HSE gives an isolated sheet of MnCoSe2 (P-4m2) (2L) (remark: doubtful) a VBM depth below vacuum of 5.69 eV.

r²SCAN predicts that the (100) surface of Ca2HfO4 (Pbam) (5.7 Å film) has a VBM depth below vacuum of 5.23 eV.